Calculated properties

With rev-vdW-DF2, we obtain for SnS2 in R-3m (-2.4% uniaxial strain along [1-100]) an energy difference ΔE with respect to the unstrained lattice of 4.854 meV per atom and an applied uniaxial stress (σ > 0 for tension) of -2.700 GPa.
Calculations on SnInHf$_{4}$ in Cmmm with GAM yield a mean density of states in a window of roughly ±0.2 eV centred on E$_{F}$ of 0.540 states/eV per atom.
With LDA, we obtain for InAg in P6/mmm a mean density of states in a window of roughly ±0.2 eV centred on E$_{F}$ of 0.361 states/eV per atom.
With rev-vdW-DF2, we obtain for Co$_{3}$Si in Pm$\bar{3}$m a total magnetic moment per atom of 0.2 μB per atom.
With SevenNet-0 (machine-learned potential), we obtain for ZrCu$_{2}$BeS$_{4}$ in I$\bar{4}$2m a mean atomic volume of 18 Å³/atom.
With PET-OMat-S (machine-learned potential), we obtain for SrPbZn2Cl8 in I-4 (remark: without LO-TO splitting) a highest Γ-point phonon frequency of 268 cm-1.
With PBE0@PBE, we obtain for Hg3Cd5S7Se in P3m1 (on the lattice of Hg3Zn5S7Se) a calculated lowest direct bandgap of 1.848 eV.
Calculations on Pt$_{3}$Cu$_{5}$ in P4/mmm with EAM (force field) yield a bulk modulus B$_{0}$ of 170 GPa.
With Tersoff (force field), we obtain for hexagonal-diamond Ge a VRH shear modulus G of 58.08 GPa, a polycrystalline Young's modulus (Hill) of 138.8 GPa, a c$_{11}$ of 156.7 GPa, a c$_{12}$ of 39.42 GPa, a c$_{13}$ of 31.26 GPa and a c$_{33}$ of 164.9 GPa. Measurements on Ge (Fd-3m) find a shear modulus of 54.5 GPa (isotropic aggregate from single-crystal elastic constants) and a Young's modulus of 138 GPa.
Calculations on PtLaGe$_{2}$ in Cmcm with r²SCAN yield a longest Ge–neighbour distance in the first coordination sphere of 2.542 Å.
Calculations on H2CdF4 in C2/m (at 2.5 GPa) with HSE06 yield a calculated energy gap of 6.9 eV.
With HSE06, we obtain for ordered Li$_{2}$Sn$_{0.5}$Si$_{0.5}$S$_{3}$ in P1 (uniaxial [100] strain of +4.5%, laterally clamped) a threshold energy for strong absorption (10 per micrometer) of 3.769 eV, a spectral reflectance at 589 nm of 13.29 %, a refractive index n (λ = 589 nm) of 2.148, a 589 nm extinction coefficient of 0.000, a refractive index n (λ = 193 nm) of 2.594 and a 193 nm extinction coefficient of 1.062.
Calculations on V5Co in Cmmm (+0.75% biaxial strain in the (001) plane) with PET-OMat-S (machine-learned potential) yield an energy difference ΔE with respect to the unstrained lattice of 0.924 meV per atom and a half-trace of the in-plane stress tensor (compression negative) of 1.527 GPa.
Calculations on PbSbAsO$_{6}$ in P312 (constrained to the BaSbAsO$_{6}$ lattice) with r²SCAN yield a m$_{h}$* (harmonic average over directions) of 0.710 m₀, a VRH shear modulus G of 41.21 GPa, a polycrystalline Young's modulus (Hill) of 106.6 GPa, a c$_{11}$ of 219.3 GPa and a c$_{12}$ of 95.55 GPa.
Calculations on RuNb$_{7}$ in Im$\bar{3}$m with HISS (remark: without LO-TO splitting) yield a highest Γ-point phonon frequency of 251 cm-1.
With PBEsol, we obtain for ordered Hf$_{0.5}$Zr$_{0.5}$In$_{0.5}$Al$_{0.5}$ in P4mm a formation enthalpy of -0.4 eV per atom.